First-principles data

HSE06 hybrid DFT predicts that the B–H complex (B_C–Hᵢ) in 3C-silicon carbide (3C polytype, charge +1, spin 1/2, about C2v symmetry, nucleus: Si with 3 C at 1.87 to 1.88 Å and 1 B at 2.01 Å, 2.01 Å from the atom with the most spin, mean of 2 alike) (remark: probably depends on the cell's size; the isotropic part lacks core polarization) has a principal ²⁹Si hyperfine value (smallest in size) of -13.7 MHz, a principal ²⁹Si hyperfine value (middle in size) of 20.4 MHz and a principal ²⁹Si hyperfine value (largest in size) of 21.6 MHz.